Calculated properties

Compound & Space group & Case & Theory & Average outward breathing displacement of the defect's nearest neighbours [Å] & Largest displacement magnitude among host-lattice atoms [Å] \\
\hline
LaOI & P4/nmm & neutral I vacancy defect, 24-site supercell & PBE+D3(BJ) & -0.008 & 0.027 \\
SnGeSi2O8 & Cmmm & neutral O vacancy (next to 1 Ge, 1 Si and 1 Sn), 24-atom cell & GGA-PBEsol & -0.103 & 0.359 \\
TiNbCo$_4$ & F$\bar{4}$3m & neutral Nb-on-Ti antisite, 24-site supercell & GGA-PBEsol & 0.010 & 0.023 \\
Mo$_2$SeTe$_3$ & P3m1 & neutral Mo vacancy defect (site 1 of 4), 36-site supercell & rVV10 & -0.079 & 0.102 \\
TlGaPAs & R3m & neutral As-on-Ga antisite, 28-atom cell & GGA-PBEsol & 0.105 & 0.192 \\
InGaSe$_2$ & P$\bar{6}$m2 & neutral Se vacancy defect (next to 3 Ga), 32-site supercell & PBE+D3(BJ) & -0.115 & 0.425 \\
CoNiCu2Al6 & P3m1 & neutral Al vacancy (next to 3 Cu and 3 Ni), 30-atom cell & GGA-PBEsol & -0.070 & 0.078 \\
Sc$_5$In$_2$N$_7$ & C2/m & neutral N vacancy defect (next to 1 In and 5 Sc), 42-site supercell & GGA-PBE & 0.060 & 0.236 \\